First-principles data

crystal & symmetry & case & theory & ⟨δ⟩ relative to Ir metal [mm/s] \\
\hline
Mg$_2$VIr$_3$ & Cmmm & Mössbauer signal from 193Ir nuclei & DFT-r2SCAN & 0.38 \\
ScIr$_6$Ga$_5$ & Cmmm & Mössbauer signal from 193Ir nuclei & DFT-r2SCAN & -1.03 \\
Sc$_2$Ir$_5$AlSi$_2$ & P4/mbm & Mössbauer signal from 193Ir nuclei & DFT-r2SCAN & 0.04 \\
Ca$_2$Ir$_5$Ga$_4$ & Fmmm & Mössbauer signal from 193Ir nuclei & DFT-r2SCAN & -0.06 \\
Sr2Ir4SbAs3 & P-4m2 & 193Ir Mössbauer spectrum & DFT-r2SCAN & -0.58 \\
NbW$_2$Ir$_3$ & P4/mmm & Mössbauer signal from 193Ir nuclei & DFT-r2SCAN & 0.88 \\
IrAsP & P2$_1$ & Mössbauer signal from 193Ir nuclei & DFT-r2SCAN & 0.12 \\
Sr$_2$Ir$_5$B$_4$ & Fmmm & Mössbauer signal from 193Ir nuclei & DFT-r2SCAN & 0.25 \\
Sc$_4$Ir$_3$Zn & R$\bar{3}$m & Mössbauer signal from 193Ir nuclei & DFT-r2SCAN & 1.57 \\
Sr$_2$MnIr$_4$Ge$_3$ & P$\bar{4}$m2 & Mössbauer signal from 193Ir nuclei & DFT-r2SCAN & 0.28 \\
Co$_2$Ni$_2$Ir$_5$ & C2/m & Mössbauer signal from 193Ir nuclei & DFT-r2SCAN & 0.57 \\
Hf$_2$MnCoIr$_2$Al$_2$ & P$\bar{4}$m2 & Mössbauer signal from 193Ir nuclei & DFT-r2SCAN & 1.03 \\
La$_2$Ir$_3$Al$_9$ & C2/c & Mössbauer signal from 193Ir nuclei & DFT-r2SCAN & 0.30 \\
Ti$_2$CrCoIr$_2$Ga$_2$ & P$\bar{4}$m2 & Mössbauer signal from 193Ir nuclei & DFT-r2SCAN & 0.59 \\
CaIrIn & P$\bar{6}$2m & Mössbauer signal from 193Ir nuclei & DFT-r2SCAN & 0.98 \\
LaSc$_5$Ir$_4$ & P4/mmm & Mössbauer signal from 193Ir nuclei & DFT-r2SCAN & 1.28 \\
Y2Ir5InGa2 & P4/mbm & 193Ir Mössbauer spectrum & DFT-r2SCAN & -0.47 \\
MnIr$_5$ & Amm2 & Mössbauer signal from 193Ir nuclei & DFT-r2SCAN & 0.17 \\
Ta$_3$WIr$_4$ & Pmmm & Mössbauer signal from 193Ir nuclei & DFT-r2SCAN & 0.86 \\
Ba2InIrO6 & C2/m & 193Ir Mössbauer spectrum & DFT-r2SCAN & -0.16 \\
Mg$_3$Ir$_4$Al & P4/mmm & Mössbauer signal from 193Ir nuclei & DFT-r2SCAN & -0.27 \\
La$_2$Ir$_4$Sn$_3$Sb & P$\bar{4}$m2 & Mössbauer signal from 193Ir nuclei & DFT-r2SCAN & -0.30 \\
V2CoIr2CuAl2 & P-4m2 & 193Ir Mössbauer spectrum & DFT-r2SCAN & 1.34 \\
FeIr$_2$Pt & P2/m & Mössbauer signal from 193Ir nuclei & DFT-r2SCAN & 0.12 \\